First-principles data

Crystal  Symmetry  Case  Theory  E_form of a 5 nm particle from MLFF-relaxed slabs not re-relaxed in DFT [eV/atom]
orthorhombic Ba2SiO4  -  -  r²SCAN, with faces that a learned potential relaxed and DFT didn't  -3.149
HfCuGe  I4/mmm, no. 139  -  r²SCAN, with faces that a learned potential relaxed and DFT didn't  -0.303
Y4BBr5  C2/m, no. 12  -  r²SCAN, with faces that a learned potential relaxed and DFT didn't  -1.551
La4Ge3  I-43d, no. 220  face: (1 0 0)  r²SCAN+rVV10, with faces that a learned potential relaxed and DFT didn't  -0.723
Hf15SiO32  P1, no. 1  -  r²SCAN, with faces that a learned potential relaxed and DFT didn't  -3.560
Mn2P5O16  P2/c, no. 13  -  r²SCAN, with faces that a learned potential relaxed and DFT didn't  -2.158
LaGaSn  Cmcm, no. 63  -  r²SCAN+rVV10, with faces that a learned potential relaxed and DFT didn't  -0.392
AgZn2O(BO3)  P2_1/c, no. 14  -  r²SCAN, with faces that a learned potential relaxed and DFT didn't  -1.512
EuAl2Se4  Cccm, no. 66  -  r²SCAN, with faces that a learned potential relaxed and DFT didn't  -1.346
Ca2Bi2Se5  Pnma, no. 62  -  r²SCAN+rVV10, with faces that a learned potential relaxed and DFT didn't  -1.110
Hf5Al3  P63/mcm  -  r²SCAN+rVV10, with faces that a learned potential relaxed and DFT didn't  -0.013
Cu8Ge3  C2/m, no. 12  -  r²SCAN+rVV10, with faces that a learned potential relaxed and DFT didn't  0.178
thortveitite-type Mn2V2O7  -  -  r²SCAN+U, with faces that a learned potential relaxed and DFT didn't  -2.260
Li4Ce3Ge4  Immm  -  r²SCAN+rVV10, with faces that a learned potential relaxed and DFT didn't  -0.517
HfPtAl  P-62m, no. 189  -  r²SCAN, with faces that a learned potential relaxed and DFT didn't  -0.813
Ba3SO6  Fm-3m, no. 225  face: (1 1 0)  r²SCAN, with faces that a learned potential relaxed and DFT didn't  -2.222